Computed values

| Crystal | System | Functional | Remark | Result |
|---|---|---|---|---|
| a-InZnO (In:Zn = 1:5) | Zn atom (with a share of the trapped electrons; neighbours O at 2.01, 2.01 and 2.04 Å; nearest metal Zn at 2.60 Å; 1.99 Å from the defect) at an O vacancy (charge 0; the missing O was bonded to 1 In and 3 Zn; nearest metals Zn at 1.7 Å, Zn at 1.9 Å, Zn at 2.0 Å, In at 2.6 Å and Zn at 3.1 Å) | LAK ΔSCF on r2SCAN geometries | not checked against measurements; a learned potential made the glass; it may ionize in a larger cell | Zn 2p core-level binding energy shift relative to the Zn average in the defect-free film -0.51 eV |
| a-InZnO (In:Zn = 1:2) | Zn atom (neighbours O at 1.87, 1.95 and 2.14 Å; H at 1.57 Å; nearest metal Zn at 2.82 Å; 1.57 Å from the defect) at interstitial H (charge -1; as H on metal; nearest metals Zn at 1.6 Å, In at 1.9 Å, Zn at 2.1 Å, Zn at 2.6 Å and Zn at 3.2 Å) | LAK ΔSCF on r2SCAN geometries | not checked against measurements; a learned potential made the glass; usually not the lowest form at this charge; without the cell's charged background, about 0.2 eV higher per unit of positive charge | Zn 2p core-level binding energy shift relative to the Zn average in the defect-free film -0.09 eV |
| a-GaZnO (Ga:Zn = 1:2) | Zn atom (neighbours O at 1.95, 1.95 and 2.05 Å; H at 1.75 Å; nearest metal Zn at 2.86 Å; 1.75 Å from the defect) at interstitial H (charge -1; as H on metal; nearest metals Zn at 1.7 Å, Zn at 1.8 Å, Zn at 1.9 Å, Zn at 2.6 Å and Zn at 3.3 Å) | r2SCAN ΔSCF | not checked against measurements; a learned potential made the glass; usually not the lowest form at this charge; without the cell's charged background, about 0.2 eV higher per unit of positive charge | Zn 2p core-level binding energy shift relative to the Zn average in the defect-free film 0.40 eV |
| non-crystalline InGaZnO4 formed by cooling at 3 kelvin per picosecond | Zn atom (neighbours O at 1.92, 1.93, 2.01 and 2.04 Å; nearest metal Ga at 2.83 Å), pristine structure from quench run 6 | HSE06 ΔSCF on r2SCAN geometries | not checked against measurements; a learned potential made the glass | Zn 2p core-level binding energy shift relative to the Zn average in the defect-free film -0.18 eV |
| amorphous Ga-Zn oxide (Ga:Zn = 1:5) | Zn atom (with a share of the trapped electrons; neighbours O at 1.95 and 2.13 Å; H at 1.64 Å; nearest metal Zn at 2.40 Å; 1.6 Å from the defect) at an O vacancy holding one H (charge -1; as H on metal; the missing O was bonded to 1 Ga and 3 Zn; nearest metals Zn at 1.6 Å, Zn at 2.2 Å, Zn at 2.2 Å, Ga at 2.3 Å and Zn at 3.3 Å) | LAK ΔSCF on r2SCAN geometries | not checked against measurements; a learned potential made the glass; it may ionize in a larger cell; metals trap two of the electrons, and in HSE06 such forms are almost never as stable as charge +1; without the cell's charged background, about 0.2 eV higher per unit of positive charge | Zn 2p core-level binding energy shift relative to the Zn average in the defect-free film 0.09 eV |
| amorphous multicomponent oxide with In, Ga and Zn cations in a mole ratio of 2:1:3 | Zn atom (neighbours O at 1.98, 2.04, 2.05 and 2.07 Å; nearest metal Ga at 2.86 Å; 2.27 Å from the defect) at an O vacancy (charge +2; the missing O was bonded to 1 In, 1 Ga and 2 Zn; nearest metals Zn at 2.1 Å, Zn at 2.3 Å, In at 2.4 Å, Ga at 2.4 Å and Zn at 3.3 Å) | LAK ΔSCF on r2SCAN geometries | not checked against measurements; a learned potential made the glass; without the cell's charged background, about 0.2 eV higher per unit of positive charge | Zn 2p core-level binding energy shift relative to the Zn average in the defect-free film 0.65 eV |
| amorphous Ga-Zn oxide (Ga:Zn = 1:1) | Zn atom (neighbours O at 1.95, 1.99, 2.00 and 2.24 Å; nearest metal Zn at 2.76 Å; 3.96 Å from the defect) at an O vacancy (charge +2; the missing O was bonded to 2 Ga and 2 Zn; nearest metals Ga at 1.9 Å, Zn at 2.2 Å, Zn at 2.3 Å, Ga at 3.3 Å and Zn at 3.6 Å) | LAK ΔSCF on r2SCAN geometries | not checked against measurements; a learned potential made the glass; includes a lasting rearrangement of the glass; without the cell's charged background, about 0.2 eV higher per unit of positive charge | Zn 2p core-level binding energy shift relative to the Zn average in the defect-free film 0.83 eV |
| a-InZnO (In:Zn = 1:1) | metal atom (of those within 4 Å) whose 1s level changes most at interstitial H (charge +1) | r2SCAN ΔSCF | not checked against measurements; a learned potential made the glass; without the cell's charged background, about 0.2 eV higher per unit of positive charge; some sites aren't minima in HSE06; some sites include a lasting rearrangement of the glass | Zn 2p XPS binding-energy shift from the element's average in the defect-free film (mean over 14 Zn-occupied sites) 0.32 eV; lowest Zn 2p chemical shift from the mean zinc binding energy in the defect-free film (14 sites where the atom is zinc) -0.21 eV; maximum ΔEB(Zn 2p) over 14 Zn-occupied sites, referenced to the mean for Zn in the defect-free film 0.87 eV |
| amorphous In-Ga-Zn oxide (In:Ga:Zn = 2:1:2) | Zn atom (neighbours O at 1.90, 1.94 and 2.06 Å; H at 1.60 Å; nearest metal Ga at 2.93 Å; 1.6 Å from the defect) at interstitial H (charge -1; as H on metal; nearest metals Zn at 1.6 Å, Ga at 1.8 Å, In at 2.8 Å, In at 3.1 Å and In at 3.3 Å) | LAK ΔSCF on r2SCAN geometries | not checked against measurements; a learned potential made the glass; usually not the lowest form at this charge; without the cell's charged background, about 0.2 eV higher per unit of positive charge | Zn 2p core-level binding energy shift relative to the Zn average in the defect-free film -0.22 eV |
| amorphous Ga-Zn oxide (Ga:Zn = 2:1) | Zn atom (neighbours O at 2.03, 2.03, 2.05, 2.06 and 2.11 Å; nearest metal Ga at 2.77 Å; 2.63 Å from the defect) at interstitial H (charge +1; as a hydroxyl; nearest metals Ga at 2.4 Å, Zn at 2.5 Å, Zn at 2.6 Å, Ga at 2.7 Å and Ga at 3.0 Å) | LAK ΔSCF on r2SCAN geometries | not checked against measurements; a learned potential made the glass; includes a lasting rearrangement of the glass; without the cell's charged background, about 0.2 eV higher per unit of positive charge | Zn 2p core-level binding energy shift relative to the Zn average in the defect-free film -0.31 eV |
| a-InZnO (In:Zn = 1:3) | Zn atom (with a share of the trapped electrons; neighbours O at 2.01, 2.05, 2.06 and 2.29 Å; nearest metal Zn at 2.63 Å; 1.67 Å from the defect) at an O vacancy with one H 2.5 Å away (charge -1; as H on metal; the missing O was bonded to 1 In and 3 Zn; the metals nearest to the vacant site are Zn at 1.5 Å, Zn at 1.7 Å, In at 2.1 Å, Zn at 2.1 Å and Zn at 3.1 Å) | HSE06 ΔSCF on r2SCAN geometries | not checked against measurements; a learned potential made the glass; it may ionize in a larger cell; metals trap two of the electrons, and in HSE06 such forms are almost never as stable as charge +1; without the cell's charged background, about 0.2 eV higher per unit of positive charge | Zn 2p core-level binding energy shift relative to the Zn average in the defect-free film 0.02 eV |
| amorphous In-Ga-Zn oxide (In:Ga:Zn = 1:3:6) | Zn atom (neighbours O at 1.94, 1.98 and 1.98 Å; H at 1.62 Å; nearest metal Zn at 2.78 Å; 1.62 Å from the defect) at an O vacancy holding one H (charge -1; as H on metal; the missing O was bonded to 1 Ga and 3 Zn; nearest metals Zn at 1.7 Å, Ga at 1.8 Å, Zn at 2.1 Å, Zn at 2.1 Å and Ga at 3.4 Å) | r2SCAN ΔSCF | not checked against measurements; a learned potential made the glass; it may ionize in a larger cell; metals trap two of the electrons, and in HSE06 such forms are almost never as stable as charge +1; without the cell's charged background, about 0.2 eV higher per unit of positive charge | Zn 2p core-level binding energy shift relative to the Zn average in the defect-free film -0.22 eV |